{"formula": "step from cyclo[C(CC)CCC(CH2)CHCH]* and O* (initial state) to cyclo[C(CC)CCC(CH)CHCH]* and OH* (final state) on the Ru(10-15) facet", "xc": "RPBE//rev-vdW-DF2", "Ea relative to separately adsorbed reactants [eV]": 2.32}
{"formula": "interstitially incorporated O2 molecule in amorphous-phase InGaZnO4", "case": "site: beside a void, form at q = 0: triplet O2, metal bonds: none on the first O, Zn at 2.25 Å on the second O", "xc": "HISS", "remark": "a learned potential made the glass; not checked against measurements, and a related check on crystals missed; one site in one model", "(−2/0) level's depth below the conduction band minimum [eV]": 1.12, "(−1/0) level's depth below the conduction band minimum [eV]": 1.33, "(−2/−1) level's depth below the conduction band minimum [eV]": 0.91}
{"formula": "dehydrated a-SiO2 (1.4 free OH nm⁻², strained and exposed Si)", "case": "reaction SiHCl3 → SiHCl2* + Cl* (opening one of the surface's Si-O bonds), lateral cell area: 1.45 nm²", "xc": "HSE06-D3(BJ)//r2SCAN+rVV10", "remark": "r2SCAN+rVV10 missed its lab check on barriers; one patch of a glass that a learned potential made; the slab has a lower form", "activation barrier from the adsorbed state [eV]": 0.41, "transition-state energy relative to the separated reactants [eV]": -0.31}
{"formula": "dissociation of adsorbed CH3NH2 into adsorbed CH2NH2 and H on Mo(321)", "xc": "rev-vdW-DF2", "remark": "not checked against measurements", "reaction energy for separately adsorbed reactants and products [eV]": -0.70}
{"formula": "4H-SiC", "sg": "P63mc", "case": "Ga on C's site, 4H polytype, hexagonal (h) C site, charge +1, 2 unpaired electrons, no free-carrier scattering, 1e20 defects/cm³", "xc": "PBEsol (partly with r2SCAN force constants) + T-matrix and Boltzmann transport", "remark": "the same calculation in r2SCAN missed its lab check on dopants that give free carriers; the defect's scattering is probably a little low; leaves out scattering by the defect's spin or reorientation; from a small supercell, whose images affect the defect strongly; sensitive to a small gap between the defect's levels", "mean phonon scattering rate at 2 THz due solely to defect-induced IFC changes [ns⁻¹]": 1.3, "mean phonon scattering rate at 3 THz due solely to defect-induced IFC changes [ns⁻¹]": 8.1, "mean phonon scattering rate at 4 THz due solely to defect-induced IFC changes [ns⁻¹]": 34, "mean phonon scattering rate at 6 THz due solely to defect-induced IFC changes [ns⁻¹]": 340, "mean phonon scattering rate at 8 THz due solely to defect-induced IFC changes [ns⁻¹]": 210, "mean phonon scattering rate at 12 THz due solely to defect-induced IFC changes [ns⁻¹]": 120}
{"formula": "amorphous In-Ga-Zn oxide (In:Ga:Zn = 2:1:2)", "case": "O atom (of a hydroxyl; neighbours Ga at 1.91 Å (which has 4 O), Zn at 2.08 Å (5 O), In at 2.57 Å (6 O); H at 0.997 Å; 1.0 Å from the defect) at interstitial H (charge +1; as a hydroxyl; nearest metals Ga at 2.3 Å, Ga at 2.5 Å, Zn at 2.7 Å, Ga at 3.3 Å and In at 3.3 Å), 1 eV broadening, energy scale calibrated to ZnO's measured peak", "xc": "LAK with a full core hole on r2SCAN geometries", "remark": "not checked against measurements; a learned potential made the glass; includes a lasting rearrangement of the glass", "σ_peak (O K-edge absorption, 1st of 2 peaks) [Mb]": 1.32, "O K-edge XANES peak height (absolute cross section, 2nd of 2 peaks) [Mb]": 0.49}
{"formula": "dissociation of adsorbed SiHI3 into adsorbed SiI3 and H on Cu(111)", "xc": "rev-vdW-DF2", "remark": "not checked against measurements", "reaction energy for separately adsorbed reactants and products [eV]": -1.04}
{"formula": "borophosphosilicate glass with three B and two P to 14 Si (modelled as Si28B6P4O75)", "case": "reaction P-O + NH3 → P-NH2 + H-O of one molecule with one P-O bond, at one 1.56 Å bond picked for a low transition state, with the attacked P bonded to 4 O, and the leaving O to 1 B and 1 P at an angle of 110° to the bond", "xc": "r2SCAN on r2SCAN+rVV10 geometries", "remark": "barely checked against measurements; the glass is a bond-switching model; other bonds change too; probably about 0.2 eV too low, to judge by coupled cluster on molecules; the highest of 2 saddles; includes a lasting rearrangement of the glass", "ETS (vs. free gas + empty glass) [eV]": 1.20}
{"formula": "Cr–W pair (neutral atoms, isolated)", "case": "lowest-energy state found, classical scattering from the repulsive branch, Cr incident on W at rest, as a function of laboratory energy", "xc": "scalar-relativistic r2SCAN", "remark": "not checked against measurements", "cross-section for nuclear stopping at an energy of 128 eV [eV Å²]": 168, "cross-section for nuclear stopping at an energy of 385 eV [eV Å²]": 338, "cross-section for nuclear stopping at an energy of 1283 eV [eV Å²]": 664, "cross-section for nuclear stopping at an energy of 3849 eV [eV Å²]": 1090}
{"formula": "rutile-phase TiO2 with 1 substitutional Hf on the Ti sublattice per 8-formula-unit supercell", "case": "(001) thin film, -2% in-plane biaxial strain, C2/m structure, parent rutile axes a ≤ b", "xc": "PBEsol", "remark": "the same calculation in r2SCAN+rVV10 missed its lab check; r2SCAN+rVV10 missed a lab check of how strain shifts anatase's soft mode; undoped rutile TiO2 comes out much too soft", "soft-mode frequency (E ∥ a) [cm^-1]": 51, "wavenumber of the soft transverse optical phonon polarised along b [cm^-1]": 51, "soft phonon frequency for polarization along c [cm^-1]": 51, "soft-mode dielectric strength normalised to the sum over all polar phonons (E ∥ a)": 0.23, "soft-mode share of the b-axis lattice permittivity": 0.23, "ratio of the soft-mode dielectric strength to the ionic permittivity along c": 0.47}
{"formula": "the gas-phase dissociative electron attachment e⁻ + PbI3 → PbI2⁻ + I", "xc": "B2GP-PLYP-D3(BJ)//ωB97X-D3(BJ)", "remark": "not checked against measurements", "thermochemical threshold at 0 K [eV]": -1.26}
{"formula": "reaction NiCp2* → Ni(cyclo[CCHCHCHCH])(Cp)* + H* on Ni/Si-terminated NiSi(111) precovered with 1.3 (Cp) per nm²", "case": "simulation cell of 1.54 nm² in the surface plane", "xc": "r2SCAN+rVV10//rev-vdW-DF2", "remark": "the same calculation in rev-vdW-DF2 missed its lab check on clean surfaces' barriers; any barrier to entering the layer is left out", "energy of the activated complex relative to the reactant in the gas phase [eV]": -0.68}
{"formula": "the gas-phase reaction WF6 + Si(NH2)(OSiH3)3 → W(NHSi(OSiH3)3)F5 + HF", "case": "second reactant: a molecular model of an amino group on oxide; surface modeled: silicon oxynitride", "xc": "transition-state theory with Eckart tunneling on PW6B95-D3(BJ)//ωB97X-D3(BJ)", "remark": "not checked against measurements", "log10 k_HPL at 100 °C (k in cm³/molecule/s)": -28.4, "log10 k_HPL at 200 °C (k in cm³/molecule/s)": -25.9, "log10 k_HPL at 300 °C (k in cm³/molecule/s)": -24.2, "log10 k_HPL at 400 °C (k in cm³/molecule/s)": -23.1}
{"formula": "reaction Al(C2H5)(Cp)* → Al(Cp)* + C2H5* on Al/Rh-terminated RhAl(110)", "xc": "harmonic transition-state theory on RPBE//rev-vdW-DF2", "base-10 logarithm of the forward reaction rate constant in s⁻¹ at 200 °C": 5.1, "base-10 logarithm of the forward reaction rate constant in s⁻¹ at 300 °C": 6.6, "base-10 logarithm of the forward reaction rate constant in s⁻¹ at 400 °C": 7.7, "log10 kb (s⁻¹ per site, unit coverages) at 300 °C": 3.0}
{"formula": "amorphous HfO2 surface bearing 6.7 OH groups per nm²", "case": "reaction OH* + BuPO3H2 → O2P(OH)Bu* + H2O (BuPO3H2 = butylphosphonic acid), A = 1.19 nm², P = 10 Pa", "xc": "transition-state theory on optB88-vdW//r2SCAN+rVV10", "remark": "r2SCAN+rVV10 missed its lab check on sticking probabilities; a higher saddle may lie on the way; a lower path may exist; one patch of a glass that a learned potential made; with estimated vibrations", "log10 of the net turnover frequency in s⁻¹ at 150 °C, neglecting competing reactions": 4.3, "log10 of the net turnover frequency in s⁻¹ at 250 °C, neglecting competing reactions": 4.3, "log10 of the net turnover frequency in s⁻¹ at 350 °C, neglecting competing reactions": 4.3, "log10 of the net turnover frequency in s⁻¹ at 450 °C, neglecting competing reactions": 4.2}
{"formula": "Cl at the Ir(111)/bilayer graphene coincidence interface", "case": "interfacial area of 0.83 nm² per solute, 13:16 surface-cell matching, rotated 13.9°, strains of -0.5% and -0.5% applied to the graphene", "xc": "RPBE+D4", "remark": "the same calculation in r2SCAN missed its lab check; an idealized interface, with no sites tried inside the graphene", "change in Griffith work of interfacial separation per solute atom (Rice-Wang, negative if embrittling), solute on the iridium fracture surface [eV]": -1.87}
{"formula": "In-Ga-Zn oxide (amorphous, 1:3:6 metal atomic ratio)", "case": "H atom (of a hydroxyl; nearest O at 0.974 and 1.85 Å; its O has Zn at 1.96 Å (which has 4 O), Zn at 1.96 Å (5 O)) at interstitial H (charge -1; as a hydroxyl; nearest metals Zn at 2.4 Å, Zn at 2.4 Å, Zn at 2.6 Å, Zn at 2.7 Å and In at 2.7 Å)", "xc": "LAK on r2SCAN geometries", "remark": "such values missed their lab check, which had only other elements; a learned potential made the glass; it may ionize in a larger cell; metals trap two of the electrons, and in HSE06 such forms are almost never as stable as charge +1", "²H quadrupole coupling constant C_Q [MHz]": 0.261, "η (EFG)": 0.05}
{"formula": "gaseous ReCl4", "case": "name: rhenium tetrachloride", "xc": "ωB97M-V//ωB97X-D3(BJ)", "Re 5d character of the orbital vacated on vertical ionization [%]": 58, "Cl 3p character of the orbital vacated on vertical ionization [%]": 38, "r_rms of the orbital vacated on vertical ionisation [Å]": 1.8}
{"formula": "a-In-Zn-O (In:Zn = 1:3) containing an Cl_i defect", "case": "Fermi energy at EC, chemical potential set by ½Cl2", "xc": "HISS", "remark": "a learned potential made the glass; not checked against measurements", "standard deviation of the formation energy over sites, charge state -1 [eV]": 0.23}
{"formula": "hexagonal GaN", "case": "vacancy-Fe pair (V_N–Fe_Ga), charge +1, spin 5/2, about Cs symmetry, nucleus: Fe with 3 N at 1.93 to 1.94 Å, part of the defect and with the most spin", "xc": "PBEsol on HSE06 geometries", "remark": "transition-metal guests' couplings missed their lab check; the orbital term is left out, and may be large", "⁵⁷Fe isotropic HFC constant [MHz]": -6.76, "⁵⁷Fe dipolar hyperfine parameter A_dip (A∥ = A_iso + 2A_dip) [MHz]": -0.96}
{"formula": "pristine cobalt (0001) substrate", "case": "surface Co atom (bonded to 9 Co, and to 2 F of the adsorbate; 0.2 Å above the adsorbate-free surface's top heavy atom; one of 2 alike) beside the adsorbed product of the step MoF6 → MoF5* + F*, surface coverage 1.19 nm⁻²", "xc": "r2SCAN ΔSCF on r2SCAN+rVV10 geometries", "remark": "its lab check passed, but had no case like this; the product may have lower forms; about the mean of a spin-split line", "Co 2p3/2 core-level shift with respect to the substrate line [eV]": -0.09, "initial-state contribution to the Co 2p3/2 core-level shift relative to the substrate peak [eV]": -0.18, "relaxation contribution to the Co 2p3/2 chemical shift with respect to the substrate peak [eV]": 0.09}
{"formula": "gas-phase dissociative electron attachment e⁻ + AsH(NHMe)2 → As(NHMe)2 + H⁻", "xc": "CCSD(T)//ωB97X-D3(BJ)", "remark": "not checked against measurements", "thermochemical threshold at 0 K [eV]": 2.24}
{"formula": "H2O2-mediated Ge–O bond scission in the GeO2 model cluster GeCl2(OH)-OGeH3 in water without cleavage of the etchant's O–O bond", "case": "with 3 extra explicit water molecules and 1 M etchant, via an associative route", "xc": "PBE0-D3(BJ)/SMD//B3LYP-D4", "remark": "this method missed its lab check", "free energy of activation ΔG_act (25 °C, max. rise from reactants or any prior minimum) [kJ mol⁻¹]": 56.5, "per-bond log10 TST rate (rate in s⁻¹) for 1 M etchant at T = 25 °C": 2.9}
{"formula": "dissociation of GaH2Br into GaH2 and Br in the gas phase", "xc": "ωB97M-V//ωB97X-D3(BJ)", "remark": "not checked against measurements", "D_0 [eV]": 3.89}